DFT results

1. Ni3Ag (C2/m): MACE-MPA-0 (machine-learned potential) volume 12.8 Å³/atom
2. HfTaNb2C2 (P3m1, No. 156): WC (remark: doubtful: it includes the strain energy of another functional's geometry) formation energy -0.59 eV/atom